Calculated properties

r2SCAN on HSE06 geometries run on silicon (Si), Cr interstitial defect next to a substitutional In impurity (Cr_i–In_Si), charge 0, spin 5/2, about C3v symmetry, nucleus: Si with 4 Si at 2.35 to 2.42 Å and 1 Cr at 2.74 Å, 2.74 Å from the atom with the most spin, mean of 3 alike (remark: the isotropic part lacks core polarization) finished: ²⁹Si isotropic hf coupling (Axx + Ayy + Azz)/3 = 3.68 MHz, anisotropic ²⁹Si hyperfine constant b (A∥ = a + 2b) = -1.61 MHz
HSE06 run on 4H-silicon carbide, Ge-for-Si substitution next to a B-for-C substitution (Ge_Si–B_C), 4H polytype, charge 0, spin 1/2, on the hexagonal site of Si and the quasi-cubic site of C, about C1 symmetry, nucleus: Si with 3 C at 1.89 to 1.90 Å and 1 B at 1.91 Å, 1.91 Å from the atom with the most spin, mean of 2 alike (remark: the isotropic part lacks core polarization) finished: ²⁹Si isotropic hf coupling (Axx + Ayy + Azz)/3 = 20.1 MHz, anisotropic ²⁹Si hyperfine constant b (A∥ = a + 2b) = 0.36 MHz
HSE06 run on h-boron nitride (P63/mmc, no. 194), H interstitial defect next to a Si-for-B substitution (H_i–Si_B), at the measured lattice, charge +1, spin 1/2, about Cs symmetry, nucleus: Si with 3 N at 1.69 to 1.80 Å, part of the defect and with the most spin (remark: this charge is never the stable one; the isotropic part lacks core polarization) finished: ²⁹Si isotropic hf coupling (Axx + Ayy + Azz)/3 = -991 MHz, anisotropic ²⁹Si hyperfine constant b (A∥ = a + 2b) = -63.3 MHz
HSE06 run on α-quartz silica (P3221, no. 154), Sn-for-Si substitution next to a S-for-O substitution (Sn_Si–S_O), charge -1, spin 1/2, about C1 symmetry, nucleus: Si with 4 O at 1.57 to 1.63 Å, 3.37 Å from the atom with the most spin (remark: the isotropic part lacks core polarization) finished: ²⁹Si isotropic hf coupling (Axx + Ayy + Azz)/3 = -9.04 MHz, anisotropic ²⁹Si hyperfine constant b (A∥ = a + 2b) = -0.49 MHz
PBEsol on HSE06 geometries run on orthorhombic disilicon dinitride oxide (Si2N2O) (Cmc21, no. 36), N antisite on the O site next to a N antisite on the O site (N_O–N_O), charge -1, spin 1/2, about Cs symmetry, nucleus: Si with 1 O at 1.62 Å and 3 N at 1.72 Å, 4.17 Å from the atom with the most spin, mean of 2 alike (remark: this charge is never the stable one; the isotropic part lacks core polarization) finished: ²⁹Si isotropic hf coupling (Axx + Ayy + Azz)/3 = -5.37 MHz, anisotropic ²⁹Si hyperfine constant b (A∥ = a + 2b) = -0.67 MHz
r2SCAN on HSE06 geometries run on zircon-type hafnium silicate, vacant Hf site next to a Si antisite on the Hf site (Va_Hf–Si_Hf), charge -1, spin 1/2, about C1 symmetry, nucleus: Si with 4 O at 1.62 to 1.63 Å, 3.49 Å from the atom with the most spin (remark: the isotropic part lacks core polarization) finished: ²⁹Si isotropic hf coupling (Axx + Ayy + Azz)/3 = 1.14 MHz, anisotropic ²⁹Si hyperfine constant b (A∥ = a + 2b) = -0.33 MHz
HSE06 run on orthorhombic hafnium oxide (HfO2) (Pca21, no. 29), Si-for-Hf substitution next to a Mg-for-Hf substitution (Si_Hf–Mg_Hf), charge -3, spin 1/2, about C1 symmetry, nucleus: Si with 3 O at 1.67 to 1.70 Å, part of the defect and with the most spin (remark: the electron may be partly the host's own; the isotropic part lacks core polarization) finished: ²⁹Si isotropic hf coupling (Axx + Ayy + Azz)/3 = -1607 MHz, anisotropic ²⁹Si hyperfine constant b (A∥ = a + 2b) = -60.4 MHz
PBEsol on HSE06 geometries run on HZO (HfZrO4) (Pc, no. 7), Si-for-Hf substitution next to a C-for-O substitution (Si_Hf–C_O), polar orthorhombic phase, Hf and Zr in alternate (001) planes, charge -1, spin 1/2, on the O site with 2 Hf and 2 Zr at a mean 2.19 Å, about C1 symmetry, nucleus: Si with 3 O at 1.67 to 1.74 Å and 1 C at 1.87 Å, part of the defect, 1.87 Å from the atom with the most spin (remark: this charge is never the stable one; the isotropic part lacks core polarization) finished: ²⁹Si isotropic hf coupling (Axx + Ayy + Azz)/3 = 40.2 MHz, anisotropic ²⁹Si hyperfine constant b (A∥ = a + 2b) = 1.01 MHz
PBEsol on HSE06 geometries run on β-Si3N4 (P63/m), Ag on Si's site, charge -1, spin 1, about Cs symmetry, nucleus: Si with 4 N at 1.64 to 1.75 Å, 3.0 Å from the atom with the most spin, mean of 2 alike (remark: the isotropic part lacks core polarization) finished: ²⁹Si isotropic hf coupling (Axx + Ayy + Azz)/3 = 2.96 MHz, anisotropic ²⁹Si hyperfine constant b (A∥ = a + 2b) = -0.26 MHz
r2SCAN on HSE06 geometries run on theta-alumina, Si-for-Al substitution next to a Si-for-Al substitution (Si_Al–Si_Al), charge -1, spin 1/2, on the Al site with 4 O at a mean 1.77 Å and the Al site with 6 O at a mean 1.93 Å, about Cs symmetry, nucleus: Si with 3 O at 1.62 to 1.66 Å and 1 Si at 2.23 Å, part of the defect, 2.23 Å from the atom with the most spin (remark: this charge is never the stable one; the isotropic part lacks core polarization) finished: ²⁹Si isotropic hf coupling (Axx + Ayy + Azz)/3 = -190 MHz, anisotropic ²⁹Si hyperfine constant b (A∥ = a + 2b) = -8.35 MHz
HSE06 run on zinc-blende SiGe, Hg-for-Si substitution (Hg_Si), an ordered alloy, charge +1, spin 3/2, about Td symmetry, nucleus: Si with 4 Ge at 2.40 Å, 6.8 Å from the atom with the most spin, mean of 12 alike, the higher in isotropic coupling's size of 2 such (remark: the ground state is unsure; probably depends on the cell's size; sensitive to the k-mesh; the isotropic part lacks core polarization) finished: ²⁹Si isotropic hf coupling (Axx + Ayy + Azz)/3 = 1.12 MHz, anisotropic ²⁹Si hyperfine constant b (A∥ = a + 2b) = -0.18 MHz
HSE06 run on ZrSiO4 (I41/amd), Y on Zr's site next to a vacancy of O, charge 0, spin 1/2, about Cs symmetry, nucleus: Si with 3 O at 1.61 to 1.62 Å, with the most spin (remark: this charge is never the stable one; the isotropic part lacks core polarization) finished: ²⁹Si isotropic hf coupling (Axx + Ayy + Azz)/3 = -537 MHz, anisotropic ²⁹Si hyperfine constant b (A∥ = a + 2b) = -43.2 MHz